{"formula": "AlIn2Se6Y", "sg": "C2/c", "xc": "r²SCAN+rVV10", "occupied Se 4p band centre relative to the VBM [eV]": -2.13}
{"formula": "Au6CaY5", "sg": "Cmmm", "xc": "r²SCAN", "L* (CIELAB colour)": 70, "CIE a*": 9, "b*": 15, "CIELAB chroma": 18}
{"formula": "Ge2Nb2Zr", "sg": "P4/mbm", "xc": "r²SCAN", "shear modulus [GPa]": 103, "E [GPa]": 257, "ν": 0.24, "density [g/cc]": 8.01, "K [GPa]": 168, "elastic anisotropy index Aᵁ": 0.04}
{"formula": "C8H16Au2N8Pt", "sg": "P-1", "xc": "r²SCAN+rVV10", "d_NN(N–H) [angstrom]": 1.02, "d_NN(C–H) [angstrom]": 1.09, "d_NN(C–N) [angstrom]": 1.16, "d_NN(Au–C) [angstrom]": 1.97, "d_NN(Pt–N) [angstrom]": 2.05}
{"formula": "La4Mg7Si6", "sg": "C2/m", "xc": "r²SCAN", "Bader volume averaged over La sites [Å^3]": 24.5, "Bader volume averaged over Mg sites [Å^3]": 7.4, "Bader volume averaged over Si sites [Å^3]": 41.3}
{"formula": "Na3NpTe8Y3", "sg": "R-3m", "xc": "r²SCAN+rVV10", "spin splitting between the valence band edges [eV]": 0.18, "E_CBM(opposite spin) − E_CBM [eV]": 0.91}
{"formula": "olivine Er2S4Zn", "xc": "r²SCAN", "C44 [GPa]": 33.5, "C55 [GPa]": 33.0, "C66 [GPa]": 30.7}
{"formula": "Li7MoO6", "sg": "P1", "xc": "r²SCAN+U", "ΔH_f [eV per atom]": -2.10}
{"formula": "Au4Ba2InZn3", "sg": "P-4m2", "xc": "r²SCAN", "shear modulus [GPa]": 13.6, "E [GPa]": 38.0, "ν": 0.40, "density [g/cc]": 9.67, "K [GPa]": 63.6, "elastic anisotropy index Aᵁ": 2.6}
{"formula": "Ni9Sr2Y", "sg": "R-3m", "xc": "r²SCAN", "on-site magnetic moment m_Sr [μB]": -0.04, "on-site magnetic moment m_Y [μB]": -0.07}
{"formula": "CsTmZnSe3", "sg": "Cmcm", "xc": "r²SCAN+rVV10", "absolute value of eQV_zz/h at the zinc nucleus [MHz]": 10.8, "frequency of the uppermost Zn NQR line [MHz]": 3.21}
{"formula": "HfSb2Zr2", "sg": "P4/mbm", "xc": "r²SCAN", "shear modulus [GPa]": 50.3, "E [GPa]": 132, "ν": 0.31, "density [g/cc]": 8.93, "K [GPa]": 115, "elastic anisotropy index Aᵁ": 1.0}